An O atom (bonded to 1 In, 1 Ga and 1 Zn; 2.07 Å from the defect) at an O vacancy holding two H (charge +2; as one H on metal and a hydroxyl; the missing O was bonded to 2 Ga and 2 Zn; nearest metals Ga at 1.8 Å, Ga at 1.9 Å, Zn at 2.6 Å, Zn at 3.4 Å and Zn at 3.6 Å) in amorphous InGaZnO4 of low density (5.24 g/cm³) was studied in HSE06 on r²SCAN geometries (remark: such values missed their lab check; a learned potential made the glass; includes a lasting rearrangement of the glass), where its electric quadrupole coupling constant C_Q of the O-17 nucleus equals 3.45 MHz.